Q: What does r²SCAN give for Hf8CuAu3 (space group P4/mmm)?
A: The density is 14.48 g/cm³, the energy above competing phases is 4 meV/atom, the cohesive energy is 5.80 eV/atom and the states at Fermi level is 0.34 per eV per atom.

Task: estimate the r²SCAN result for CuAl3 (space group Pmm2) (no spin).
Answer: density 4.08 g/cm³, cohesive energy 3.66 eV/atom and states at Fermi level 0.363 per eV per atom

Task: estimate the r²SCAN result for Al(SO4)F (space group P-1).
Answer: density 3.11 g/cm³, energy above competing phases -4 meV/atom and cohesive energy 5.03 eV/atom

Task: estimate the r²SCAN result for Ti2CuGa5 (space group P4/mmm).
Answer: density 7.16 g/cm³, energy above competing phases -11 meV/atom, cohesive energy 3.84 eV/atom and states at Fermi level 0.27 per eV per atom

Q: What does r²SCAN give for SrAu2SnSe4 (space group C2221)?
A: The density is 6.88 g/cm³, the energy above competing phases is 5 meV/atom and the cohesive energy is 3.53 eV/atom.

Task: estimate the r²SCAN result for La2WO6 (space group P212121).
Answer: density 6.69 g/cm³, energy above competing phases 22 meV/atom and cohesive energy 6.91 eV/atom

Q: What does r²SCAN give for Pt2Ge3 (space group Pnma)?
A: The density is 11.46 g/cm³, the energy above competing phases is -26 meV/atom, the cohesive energy is 5.00 eV/atom and the states at Fermi level is 0.22 per eV per atom.

Q: What does r²SCAN give for Cs2TiTeS2 (space group Cmcm)?
A: The density is 4.07 g/cm³, the energy above competing phases is -35 meV/atom and the cohesive energy is 3.89 eV/atom.

Q: What does r²SCAN give for La2TiRuO6 (space group P21/c)?
A: The density is 7.01 g/cm³ and the cohesive energy is 6.65 eV/atom.

Q: What does r²SCAN give for Mn10RhPd33I2 (space group Amm2)?
A: The density is 10.08 g/cm³, the energy above competing phases is 32 meV/atom, the cohesive energy is 4.13 eV/atom and the states at Fermi level is 0.78 per eV per atom.

Task: estimate the r²SCAN result for W2O7 (space group I-4).
Answer: density 5.89 g/cm³, energy above competing phases 19 meV/atom and cohesive energy 6.02 eV/atom

Task: estimate the r²SCAN result for MnAl7Nb8O31F (space group Cm).
Answer: density 4.33 g/cm³, energy above competing phases 30 meV/atom and cohesive energy 6.54 eV/atom

Q: What does r²SCAN give for Ta12C11As2 (space group P-3m1)?
A: The density is 12.99 g/cm³, the energy above competing phases is 42 meV/atom, the cohesive energy is 8.03 eV/atom and the states at Fermi level is 0.38 per eV per atom.

Q: What does r²SCAN give for Zr3C2 (space group Fddd)?
A: The density is 6.28 g/cm³, the energy above competing phases is -11 meV/atom, the cohesive energy is 7.35 eV/atom and the states at Fermi level is 0.29 per eV per atom.

Q: What does r2SCAN+rVV10 give for GdSc22TiTe12S24 (space group Pm)?
A: The density is 3.88 g/cm³, the energy above competing phases is 39 meV/atom and the cohesive energy is 5.33 eV/atom.

Q: What does r2SCAN+U give for CaY2Co2Si3O12 (space group I41/acd)?
A: The density is 4.59 g/cm³ and the energy above competing phases is -11 meV/atom.

Task: estimate the r²SCAN result for CsRb4Tl3Sn8O12 (space group R3).
Answer: density 5.41 g/cm³ and cohesive energy 3.86 eV/atom

Q: What does r2SCAN+rVV10 give for KLaCo3Ge3 (space group P4/nmm)?
A: The density is 6.27 g/cm³, the energy above competing phases is 105 meV/atom, the cohesive energy is 4.35 eV/atom and the states at Fermi level is 0.32 per eV per atom.

Q: What does r2SCAN+rVV10 give for Na5InTe3 (space group Pnma)?
A: The density is 3.72 g/cm³, the energy above competing phases is 85 meV/atom and the cohesive energy is 2.65 eV/atom.

Q: What does r²SCAN give for In2O3 (indium sesquioxide) (space group R-3)?
A: The density is 7.01 g/cm³, the energy above competing phases is 41 meV/atom and the cohesive energy is 4.47 eV/atom.
As measured, In2O3 (bcc, Ia-3) has a density of 7.18 g/cm³. As measured, In2O3 (cubic, Ia-3) has a cohesive energy of 4.4626 eV per atom (0 K).

Q: What does r²SCAN give for Ca3Ge2 (space group P4/mbm)?
A: The density is 3.29 g/cm³, the energy above competing phases is 79 meV/atom, the cohesive energy is 3.47 eV/atom and the states at Fermi level is 0.48 per eV per atom.

Q: What does r2SCAN+rVV10 give for RhPt2 (space group Immm)?
A: The density is 18.52 g/cm³, the energy above competing phases is -1 meV/atom, the cohesive energy is 6.05 eV/atom and the states at Fermi level is 1.16 per eV per atom.

Task: estimate the r2SCAN+rVV10 result for BaZrSeS2 (space group P4/mbm).
Answer: density 4.79 g/cm³ and cohesive energy 5.48 eV/atom

Task: estimate the r²SCAN result for Ti2GeO6 (space group P42/mnm).
Answer: density 4.85 g/cm³, energy above competing phases 34 meV/atom and cohesive energy 6.16 eV/atom